First-principles data

| Compound | System | Method | Remark | Areal density of Zr(film)–Ti(electrode) contacts [per nm²] | Length of the shortest contact between zirconium in the film and titanium in the electrode [Å] | Mean interfacial bond length between film Zr and electrode Ti [Å] |
|---|---|---|---|---|---|---|
| orthorhombic (Pca2_1) ZrO₂(001) ferroelectric capacitor with N-terminated TiN(111) electrodes at zero bias | 8 cation planes thick, rock-salt TiN strained to fit the film, abrupt single-domain model, polarization counted from cubic fluorite, at the interface that the polarization points toward | r²SCAN+rVV10 | not checked against measurements; an electrode reconstructed; the film reconstructed here | 22.5 | 3.14 | 3.52 |
| FE PbZr₀.₅Ti₀.₅O₃ (tetragonal, P4mm, (001) orientation) contacted on both sides by TiN(001) electrodes shorted together | 17 cation planes thick, ending in (Zr,Ti)O2, ordered alloy, rock-salt TiN strained to fit the film, abrupt single-domain model, at the interface that the polarization points away from | r²SCAN+rVV10 | not checked against measurements; the electrode is strained by up to 5.5% | 12.6 | 3.12 | 3.12 |